Simulation summary

DFT-HSE06 predicts that BaSeBr [Immm, orthorhombic] (-3% [010] uniaxial strain) has a calculated minimum vertical band gap of 2.741 eV.

DFT-PBEsol predicts that Ba<sub>2</sub>Au<sub>3</sub> [R-3m, rhombohedral] has a C<sub>33</sub> of 37.66 GPa, a C<sub>44</sub> of 20.80 GPa, a ħω_p (directional average) of 3.621 eV, a Drude ħω_p (ab-plane component) of 3.668 eV, an intraband plasma frequency ω<sub>p</sub> (E ∥ c) of 3.525 eV and an orientationally averaged ρλ figure of merit of 21.61 10⁻¹⁶ Ω m².

DFT-HSE06 predicts that LaLu<sub>2</sub>Zn [P4mm, tetragonal] (lattice fixed to that of LaSc<sub>2</sub>Zn) has a density of electronic states g(E) within roughly 0.2 eV on either side of the Fermi level of 0.800 states/eV per atom and a ⟨v<sub>F</sub>⟩ of 3.282 10⁵ m/s.

HSE06+D3(BJ) predicts that Zr6SeS3 [Amm2] has a formation energy per atom of -1.5 eV/atom.

DFT-r2SCAN gives ScAgCuCd [F-43m] a formation energy per atom of -0.2 eV/atom.

r2SCAN+D3(BJ) gives Pt<sub>3</sub>Se<sub>4</sub>Te<sub>2</sub> [P3m1, trigonal] (+0.8% [11-20] uniaxial strain) a V/N of 22 Å³ per atom.

DFT-r2SCAN predicts that Pb<sub>5</sub>S<sub>3</sub>Te<sub>2</sub> [C2/m, monoclinic] has a formation energy per atom of -0.6 eV/atom.

DFT-PBEsol predicts that K<sub>2</sub>SnZn<sub>2</sub>Te<sub>4</sub> [C2/m, monoclinic] (remark: without LO-TO splitting) has a highest-frequency Γ mode without LO–TO splitting of 194 1/cm.

DFT-PBEsol gives Ti4AlC2As [P-6m2] a resistivity ρ at 300 K of 36 micro-ohm cm.

DFT-r2SCAN gives Sr<sub>2</sub>SnO<sub>4</sub> [Cmce, orthorhombic] ((100) in-plane biaxial strain of -2%) a V/N of 15 Å³ per atom.

PET-OMat-S (machine-learned potential) predicts that La<sub>2</sub>Cu<sub>2</sub>SbP [P-6m2, hexagonal] has a shear modulus (VRH average) of 49.04 GPa, a Young's modulus (Voigt–Reuss–Hill average) of 122.6 GPa, a ν<sub>VRH</sub> of 0.250, a polycrystalline P-wave velocity of 4.633 km/s, a polycrystalline transverse sound velocity of 2.676 km/s and a Debye temperature derived from elastic moduli of 313.1 K.

DFT-PBEsol predicts that Sr<sub>2</sub>AsCl [R-3m, rhombohedral] ((0001) in-plane biaxial strain of +1%) has a calculated minimum vertical band gap of 1.315 eV.